Computed values

1. aqueous cleavage of the Si-O bond of SiH-O at a corner of the cage Si4O6, whose other corners bear H (a cluster model of hydrogen silsesquioxane) by H3PO4, 1 M etchant, 3 more waters treated explicitly, associative channel: LC-ωPBE-D3(BJ)/SMD//B3LYP-D4 (remark: this method missed its lab check) Gibbs free energy of the reactant complex relative to the separated reactants at 25 °C 30.8 kJ/mol, ΔG(INT) vs. separated reactants (adduct, 25 °C) 38.5 kJ/mol, Gibbs energy change from the separated reactants to transition state 2 (Si–O bond scission accompanied by 2 hydrogen transfers) at 25 °C 37.2 kJ/mol, free energy of the product complex with respect to the isolated reactants at 25 °C -54.2 kJ/mol
2. gas-phase reaction Rh(Me-amd)3 + H2 → RhH(Me-amd)2 + HMe-amd, Me-amd: N,N'-dimethylacetamidinato: ωB97M-V//PBE0-D3(BJ) (remark: not checked against measurements) heat of reaction at 298 K (ΔH, negative if exothermic) 31.6 kJ/mol, reaction Gibbs free energy at 298 K and 1 bar 12 kJ/mol, reaction Gibbs free energy at 500 K and 1 bar -3 kJ/mol, reaction Gibbs free energy at 700 K and 1 bar -18 kJ/mol
3. BH$_2$Cl(ads) → BH$_2$(ads) + Cl(ads) on the Ir(111) surface: optB88-vdW//rev-vdW-DF2 (remark: the same calculation in rev-vdW-DF2 missed its lab check; the barrier may be far too high, as the path may not begin at the reactant's lowest pose; further bonds break past the saddle) activation energy (E$_a$) relative to the adsorbed reactant state 1.05 eV, apparent activation energy relative to the gas-phase reactant -0.86 eV
4. perovskite-type BaTiO$_3$ in which magnesium replaces 1 of the barium atoms in 8 formula units, P4mm, cell relaxed at zero pressure, pseudocubic frame with a ≤ b ≤ c: PBEsol on r2SCAN+rVV10 geometries (remark: this method missed its lab check) clamped-ion permittivity ε$_∞$,a 6.01, ε$_∞$ (E ∥ b) 6.01, high-frequency relative permittivity parallel to the c axis 5.24
5. AlN(10-10), with one F on each top Al and one H on each top N, after replacing 2.2 N per nm² by 3 F each, reaction N(surface) + 3/2 F2(g) → 3 F(surface) + 1/2 N2(g), surface unit cell of 0.93 nm²: HSE06//r2SCAN+rVV10 (remark: not checked against measurements; a rebuilt layer, which a real surface needn't reach) coverage-averaged reaction energy, 0 → this coverage -9.67 eV
6. free-standing Hf$_{0.5}$Zr$_{0.5}$O$_2$ slab (parent phase: tetragonal P42/nmc, orientation: (001), cation layers: 6), indexing cell: 3.6 × 3.6 × 5.2 Å, cation order: alternating Hf/Zr planes, biaxial strain: -1.5%, adsorbates: none: LDA on r2SCAN+rVV10 geometries (remark: not checked against measurements) surface energy (mean of both faces, relative to the equally strained crystal) 1.7 J m⁻², ΔE vs. unstrained bulk m-phase (P21/c) 519.6 meV per cation, excess energy of the equally strained parent bulk over the zero-strain bulk monoclinic polymorph (P21/c) 81.4 meV per cation, absolute difference in E$_{vac}$ between the top and bottom surfaces 0.00 eV
7. amorphous In-Ga-Zn oxide (In:Ga:Zn = 2:1:2), O atom (bonded to 2 In and 1 Zn; 3.64 Å from the defect) at an O vacancy holding two H (charge 0; as two H on metals; the missing O was bonded to 3 In and 1 Ga; nearest metals Ga at 1.9 Å, In at 2.3 Å, In at 2.6 Å, In at 2.6 Å and Ga at 3.3 Å): r2SCAN (remark: such values missed their lab check; a learned potential made the glass) ¹⁷O quadrupolar coupling constant C_Q 5.35 MHz, EFG tensor asymmetry 0.33
8. HfCp(NMe2)3 adsorbed on chlorinated monoclinic HfO2(-111), with 2.3 terminal Cl and 6.9 bridging Cl per nm², non-dissociative adsorption, θ = 0.76 nm⁻²: RPBE-D3//r2SCAN+rVV10 (remark: not checked against measurements) electronic adsorption energy ΔE$_{ads}$, exothermic negative -0.73 eV